Computed values

[r²SCAN+rVV10] Au monomer at an A step (square microfacet) on Rh(111) (remark: this method missed its lab check on barriers; the slab's magnetism may be an artefact): terrace migration energy for hopping, upper terrace = 0.135 eV, hop barrier for an adatom attached at the step's foot, moving along the step = 0.403 eV, downhill hopping barrier across the step, from the upper edge = 0.299 eV, ESB for a descending hop (descent transition state relative to terrace transition state) = 0.174 eV, descent saddle-point energy for the exchange mechanism, relative to the upper-edge adsorption site = 0.776 eV, Schwoebel barrier for exchange at the step edge (descent saddle less terrace saddle) = 0.651 eV
[RPBE] Ru monomer at an A step (square microfacet) on Mg(0001) (remark: the same calculation in r2SCAN+rVV10 missed its lab check on barriers; the adatom is metastable, as it's lower once it enters or rearranges the surface; it may sink or react before it hops): terrace migration energy for hopping, upper terrace = 0.093 eV, hop barrier for an adatom attached at the step's foot, moving along the step = 0.759 eV, descent saddle-point energy for the exchange mechanism, relative to the upper-edge adsorption site = 0.093 eV, Schwoebel barrier for exchange at the step edge (descent saddle less terrace saddle) = 0.000 eV
[PBEsol] Au monomer at an A step (square microfacet) on Ru(0001) (remark: the same calculation in r2SCAN+rVV10 missed its lab check on barriers): terrace migration energy for hopping, upper terrace = 0.114 eV, hop barrier for an adatom attached at the step's foot, moving along the step = 0.458 eV, downhill hopping barrier across the step, from the upper edge = 0.311 eV, ESB for a descending hop (descent transition state relative to terrace transition state) = 0.132 eV
[RPBE] isolated Ta adatom at the B-type step (triangular microfacet) on Re(0001) (remark: the same calculation in r2SCAN+rVV10 missed its lab check on barriers): terrace migration energy for hopping, upper terrace = 0.261 eV, hop barrier for an adatom attached at the step's foot, moving along the step = 0.338 eV, downhill hopping barrier across the step, from the upper edge = 1.491 eV, ESB for a descending hop (descent transition state relative to terrace transition state) = 1.258 eV, descent saddle-point energy for the exchange mechanism, relative to the upper-edge adsorption site = 0.914 eV, Schwoebel barrier for exchange at the step edge (descent saddle less terrace saddle) = 0.680 eV
[r²SCAN+rVV10] isolated Rh adatom at the B-type step (triangular microfacet) on Hf(0001) (remark: this method missed its lab check on barriers; the program warned about an electronic state; the slab's magnetism may be an artefact): terrace migration energy for hopping, upper terrace = 0.258 eV, downhill hopping barrier across the step, from the upper edge = 1.691 eV, ESB for a descending hop (descent transition state relative to terrace transition state) = 1.273 eV, descent saddle-point energy for the exchange mechanism, relative to the upper-edge adsorption site = 0.601 eV, Schwoebel barrier for exchange at the step edge (descent saddle less terrace saddle) = 0.183 eV
[r²SCAN+rVV10] isolated Co adatom at the B-type step (triangular microfacet) on Zn(0001) (remark: this method missed its lab check on barriers; the adatom is metastable, as it's lower once it enters or rearranges the surface; probably depends on the cell's size): terrace migration energy for hopping, upper terrace = 0.189 eV
[r²SCAN+rVV10] Zr monomer at an A step (square microfacet) on Co(0001) (remark: this method missed its lab check on barriers): terrace migration energy for hopping, upper terrace = 0.145 eV, hop barrier for an adatom attached at the step's foot, moving along the step = 0.074 eV, downhill hopping barrier across the step, from the upper edge = 1.383 eV, ESB for a descending hop (descent transition state relative to terrace transition state) = 1.237 eV, descent saddle-point energy for the exchange mechanism, relative to the upper-edge adsorption site = 0.842 eV, Schwoebel barrier for exchange at the step edge (descent saddle less terrace saddle) = 0.697 eV
[RPBE] single Sn adatom at a close-packed step on vicinal V(110) (remark: the same calculation in r2SCAN+rVV10 missed its lab check on barriers): terrace migration energy for hopping, upper terrace = 0.076 eV, hop barrier for an adatom attached at the step's foot, moving along the step = 0.207 eV, downhill hopping barrier across the step, from the upper edge = 0.911 eV, ESB for a descending hop (descent transition state relative to terrace transition state) = 0.854 eV, descent saddle-point energy for the exchange mechanism, relative to the upper-edge adsorption site = 0.271 eV, Schwoebel barrier for exchange at the step edge (descent saddle less terrace saddle) = 0.213 eV
[RPBE] isolated Pt adatom at the B-type step (triangular microfacet) on Zr(0001) (remark: the same calculation in r2SCAN+rVV10 missed its lab check on barriers; the program warned about an electronic state; the slab's magnetism may be an artefact): terrace migration energy for hopping, upper terrace = 0.264 eV, hop barrier for an adatom attached at the step's foot, moving along the step = 0.128 eV, downhill hopping barrier across the step, from the upper edge = 1.289 eV, ESB for a descending hop (descent transition state relative to terrace transition state) = 1.027 eV, descent saddle-point energy for the exchange mechanism, relative to the upper-edge adsorption site = 0.507 eV, Schwoebel barrier for exchange at the step edge (descent saddle less terrace saddle) = 0.245 eV
[RPBE] single Al adatom at a close-packed step on vicinal Au(100) (remark: the same calculation in r2SCAN+rVV10 missed its lab check on barriers; a lower route may have been missed; a lower site may have been missed): terrace migration energy for hopping, upper terrace = 0.905 eV, hop barrier for an adatom attached at the step's foot, moving along the step = 0.601 eV, downhill hopping barrier across the step, from the upper edge = 0.972 eV, ESB for a descending hop (descent transition state relative to terrace transition state) = 0.067 eV, descent saddle-point energy for the exchange mechanism, relative to the upper-edge adsorption site = 0.826 eV, Schwoebel barrier for exchange at the step edge (descent saddle less terrace saddle) = -0.079 eV
[r²SCAN+rVV10] Hf monomer at an A step (square microfacet) on Ni(111) (remark: this method missed its lab check on barriers): terrace migration energy for hopping, upper terrace = 0.073 eV, hop barrier for an adatom attached at the step's foot, moving along the step = 0.202 eV, downhill hopping barrier across the step, from the upper edge = 0.935 eV, ESB for a descending hop (descent transition state relative to terrace transition state) = 1.208 eV, descent saddle-point energy for the exchange mechanism, relative to the upper-edge adsorption site = 0.202 eV, Schwoebel barrier for exchange at the step edge (descent saddle less terrace saddle) = 0.475 eV
[r²SCAN+rVV10] single Al adatom at a B-type step on Al(111) with 50% Zn in the edge row, at every other site (remark: this method missed its lab check on barriers; the adatom is metastable, as it's lower once it enters or rearranges the surface; the added element's arrangement is assumed): terrace migration energy for hopping, upper terrace = 0.116 eV, hop barrier for an adatom attached at the step's foot, moving along the step = 0.403 eV, downhill hopping barrier across the step, from the upper edge = 0.048 eV, ESB for a descending hop (descent transition state relative to terrace transition state) = 0.067 eV, descent saddle-point energy for the exchange mechanism, relative to the upper-edge adsorption site = 0.000 eV, Schwoebel barrier for exchange at the step edge (descent saddle less terrace saddle) = 0.019 eV
[PBEsol] Sb monomer at an A step (square microfacet) on Cu(111) (remark: the same calculation in r2SCAN+rVV10 missed its lab check on barriers): terrace migration energy for hopping, upper terrace = 0.050 eV, hop barrier for an adatom attached at the step's foot, moving along the step = 0.342 eV, downhill hopping barrier across the step, from the upper edge = 0.666 eV, ESB for a descending hop (descent transition state relative to terrace transition state) = 0.513 eV, descent saddle-point energy for the exchange mechanism, relative to the upper-edge adsorption site = 0.147 eV, Schwoebel barrier for exchange at the step edge (descent saddle less terrace saddle) = -0.007 eV
[PBEsol] Nb monomer at an A step (square microfacet) on Ir(111) (remark: the same calculation in r2SCAN+rVV10 missed its lab check on barriers): terrace migration energy for hopping, upper terrace = 0.520 eV, hop barrier for an adatom attached at the step's foot, moving along the step = 0.959 eV, downhill hopping barrier across the step, from the upper edge = 1.125 eV, ESB for a descending hop (descent transition state relative to terrace transition state) = 0.604 eV, descent saddle-point energy for the exchange mechanism, relative to the upper-edge adsorption site = 0.714 eV, Schwoebel barrier for exchange at the step edge (descent saddle less terrace saddle) = 0.194 eV
[PBEsol] Sn monomer at an A step (square microfacet) on Pt(111) (remark: the same calculation in r2SCAN+rVV10 missed its lab check on barriers): terrace migration energy for hopping, upper terrace = 0.182 eV, hop barrier for an adatom attached at the step's foot, moving along the step = 0.487 eV, downhill hopping barrier across the step, from the upper edge = 0.370 eV, ESB for a descending hop (descent transition state relative to terrace transition state) = 0.199 eV, descent saddle-point energy for the exchange mechanism, relative to the upper-edge adsorption site = 0.634 eV, Schwoebel barrier for exchange at the step edge (descent saddle less terrace saddle) = 0.463 eV
[PBEsol] single Ni adatom at a close-packed step on vicinal W(110) (remark: the same calculation in r2SCAN+rVV10 missed its lab check on barriers): terrace migration energy for hopping, upper terrace = 0.528 eV, hop barrier for an adatom attached at the step's foot, moving along the step = 0.541 eV, downhill hopping barrier across the step, from the upper edge = 0.853 eV, ESB for a descending hop (descent transition state relative to terrace transition state) = 0.500 eV
[PBEsol] Ag monomer at an A step (square microfacet) on Ti(0001) (remark: the same calculation in r2SCAN+rVV10 missed its lab check on barriers): terrace migration energy for hopping, upper terrace = 0.065 eV, hop barrier for an adatom attached at the step's foot, moving along the step = 0.224 eV, downhill hopping barrier across the step, from the upper edge = 0.641 eV, ESB for a descending hop (descent transition state relative to terrace transition state) = 0.729 eV, descent saddle-point energy for the exchange mechanism, relative to the upper-edge adsorption site = 0.443 eV, Schwoebel barrier for exchange at the step edge (descent saddle less terrace saddle) = 0.531 eV
[r²SCAN+rVV10] Ni monomer at an A step (square microfacet) on Ag(111) (remark: this method missed its lab check on barriers; functionals disagree on its spin): terrace migration energy for hopping, upper terrace = 0.078 eV, hop barrier for an adatom attached at the step's foot, moving along the step = 0.417 eV, downhill hopping barrier across the step, from the upper edge = 0.476 eV, ESB for a descending hop (descent transition state relative to terrace transition state) = 0.411 eV, descent saddle-point energy for the exchange mechanism, relative to the upper-edge adsorption site = 0.205 eV, Schwoebel barrier for exchange at the step edge (descent saddle less terrace saddle) = 0.140 eV
[RPBE] a single In adatom at a close-packed step of Nb(110) (remark: the same calculation in r2SCAN+rVV10 missed its lab check on barriers; the slab's magnetism may be an artefact): terrace migration energy for hopping, upper terrace = 0.064 eV, hop barrier for an adatom attached at the step's foot, moving along the step = 0.213 eV, downhill hopping barrier across the step, from the upper edge = 0.473 eV, ESB for a descending hop (descent transition state relative to terrace transition state) = 0.378 eV, descent saddle-point energy for the exchange mechanism, relative to the upper-edge adsorption site = 0.691 eV, Schwoebel barrier for exchange at the step edge (descent saddle less terrace saddle) = 0.596 eV
[PBEsol] isolated Mo adatom at the B-type step (triangular microfacet) on Pd(111) (remark: the same calculation in r2SCAN+rVV10 missed its lab check on barriers; the adatom is metastable, as it's lower once it enters or rearranges the surface; the program warned about an electronic state; functionals disagree on its spin): terrace migration energy for hopping, upper terrace = 0.055 eV, hop barrier for an adatom attached at the step's foot, moving along the step = 0.387 eV, ESB for a descending hop (descent transition state relative to terrace transition state) = 1.124 eV, Schwoebel barrier for exchange at the step edge (descent saddle less terrace saddle) = 0.089 eV